formula	space group	theory	result
Rb2USi3O9	P63/m	HSE06	maximum absolute site-projected moment within U spheres 1.69 μB
Fr2LiYbI6	Fm-3m	HSE06	maximum absolute site-projected moment within Yb spheres 0.96 μB
CsMnCl4	C2/m, No. 12	HSE06	maximum absolute site-projected moment within Mn spheres 3.63 μB
MgTaF6	P-1, No. 2	HSE06	maximum absolute site-projected moment within Ta spheres 0.41 μB
Y3UO7	Cmcm, No. 63	HSE06	maximum absolute site-projected moment within U spheres 0.85 μB
Tl2AgCuF8	P-1, No. 2	HSE06	maximum absolute site-projected moment within Cu spheres 0.80 μB
Sr3LaAl3TaO12	Cmmm, No. 65	HSE06	maximum absolute site-projected moment within O spheres 0.19 μB
MnCrTi(PO4)3	R3c, No. 161	HSE06	maximum absolute site-projected moment within Mn spheres 4.34 μB; maximum absolute site-projected moment within Cr spheres 2.41 μB